Computed values

Task: estimate the MACE-MPA-0 (machine-learned potential) result for V$_{4}$Fe in I4/m (under 6 GPa) (remark: without LO-TO splitting).
Answer: highest phonon wavenumber at q = 0 (without LO–TO splitting) 293 1/cm

Q: What does MACE-MPA-0 (machine-learned potential) give for Ir$_{2}$PtCuAl$_{4}$ in C222 (remark: without LO-TO splitting)?
A: The highest phonon wavenumber at q = 0 (without LO–TO splitting) is 424 1/cm.

Task: estimate the SevenNet-l3i5 (machine-learned potential) result for AsVO$_{4}$ in I4$_{1}$/amd (remark: without LO-TO splitting).
Answer: highest phonon wavenumber at q = 0 (without LO–TO splitting) 868 1/cm

Q: What does DFT-PBEsol give for Ga$_{2}$At$_{3}$ in I4$_{1}$/amd (remark: without LO-TO splitting)?
A: The highest phonon wavenumber at q = 0 (without LO–TO splitting) is 122 1/cm.

Q: What does DFT-r2SCAN give for Zr$_{2}$Se in P$\bar{3}$m1 (remark: without LO-TO splitting)?
A: The highest phonon wavenumber at q = 0 (without LO–TO splitting) is 227 1/cm.

Task: estimate the DFT-r2SCAN result for BaZrN2 in P4/nmm (remark: without LO-TO splitting).
Answer: highest phonon wavenumber at q = 0 (without LO–TO splitting) 713 1/cm

Task: estimate the MACE-MPA-0 (machine-learned potential) result for WPt in Amm2 (remark: without LO-TO splitting).
Answer: highest phonon wavenumber at q = 0 (without LO–TO splitting) 130 1/cm

Task: estimate the PET-OMAD-S (machine-learned potential) result for ordered Si$_{0.75}$Ge$_{0.25}$O$_{2}$ in Pmmm (remark: without LO-TO splitting).
Answer: highest phonon wavenumber at q = 0 (without LO–TO splitting) 902 1/cm

Task: estimate the LC-ωPBE+SOC result for MgGeP$_{2}$ (magnesium germanium diphosphide) in I$\bar{4}$2d (remark: without LO-TO splitting).
Answer: highest phonon wavenumber at q = 0 (without LO–TO splitting) 433 1/cm

Q: What does DFT-PBEsol give for RuCoAl in Cmcm (biaxial ε$_{∥}$ = +0.8%, (001) plane) (remark: without LO-TO splitting)?
A: The highest phonon wavenumber at q = 0 (without LO–TO splitting) is 417 1/cm.

Q: What does DFT-r2SCAN give for LaFe$_{2}$C$_{2}$ in I4/mmm (biaxial ε$_{∥}$ = +3%, (001) plane) (remark: without LO-TO splitting)?
A: The highest phonon wavenumber at q = 0 (without LO–TO splitting) is 581 1/cm.

Task: estimate the DFT-PBEsol result for Ba$_{2}$Rh in P6$_{3}$mc (remark: without LO-TO splitting).
Answer: highest phonon wavenumber at q = 0 (without LO–TO splitting) 107 1/cm

Q: What does DFT-HSE06 give for NbPt2 in Immm (+1.6% biaxial strain in the (001) plane) (remark: without LO-TO splitting)?
A: The highest phonon wavenumber at q = 0 (without LO–TO splitting) is 184 1/cm.

Task: estimate the DFT-r2SCAN result for CdSnO$_{3}$ (cadmium metastannate) in R3c (remark: without LO-TO splitting).
Answer: highest phonon wavenumber at q = 0 (without LO–TO splitting) 712 1/cm

Task: estimate the DFT-PBEsol result for Sb4S5Te in C2/m (remark: without LO-TO splitting).
Answer: highest phonon wavenumber at q = 0 (without LO–TO splitting) 335 1/cm

Q: What does DFT-r2SCAN give for Mg$_{4}$SbPN$_{6}$ in Cm (remark: without LO-TO splitting)?
A: The highest phonon wavenumber at q = 0 (without LO–TO splitting) is 941 1/cm.

Q: What does DFT-PBEsol give for ordered Cs$_{1.5}$K$_{0.5}$AuAs$_{0.5}$P$_{0.5}$ in Pm (+2% biaxial (001) strain at constant perpendicular cell length) (remark: without LO-TO splitting)?
A: The highest phonon wavenumber at q = 0 (without LO–TO splitting) is 290 1/cm.

Q: What does DFT-PBEsol give for ordered ZnSnAs$_{1.5}$Sb$_{0.5}$ in C2 (biaxial ε$_{∥}$ = -0.8%, (001) plane) (remark: without LO-TO splitting)?
A: The highest phonon wavenumber at q = 0 (without LO–TO splitting) is 238 1/cm.

Q: What does DFT-HSE06 give for L12 niobium trialuminide (remark: without LO-TO splitting)?
A: The highest phonon wavenumber at q = 0 (without LO–TO splitting) is 349 1/cm.

Q: What does DFT-r2SCAN give for Mn$_{4}$Pt$_{3}$Ni in P4/mmm (at the lattice parameters of Mn$_{4}$Co$_{3}$Ni) (remark: without LO-TO splitting)?
A: The highest phonon wavenumber at q = 0 (without LO–TO splitting) is 382 1/cm.

Q: What does DFT-PBEsol give for HgSbP in R3m (remark: without LO-TO splitting)?
A: The highest phonon wavenumber at q = 0 (without LO–TO splitting) is 293 1/cm.

Q: What does DFT-r2SCAN give for BiGa$_{2}$Al$_{3}$As$_{6}$ in P3m1 (at the lattice parameters of InGa$_{2}$Al$_{3}$As$_{6}$) (remark: without LO-TO splitting)?
A: The highest phonon wavenumber at q = 0 (without LO–TO splitting) is 381 1/cm.

Task: estimate the DFT-PBEsol result for In$_{4}$Al$_{2}$As$_{3}$Sb$_{3}$ in P3m1 (at the lattice parameters of In$_{4}$Al$_{2}$P$_{3}$Sb$_{3}$) (remark: without LO-TO splitting).
Answer: highest phonon wavenumber at q = 0 (without LO–TO splitting) 370 1/cm

Task: estimate the DFT-PBEsol result for BeCd$_{2}$S$_{3}$ in P3m1 (remark: without LO-TO splitting).
Answer: highest phonon wavenumber at q = 0 (without LO–TO splitting) 628 1/cm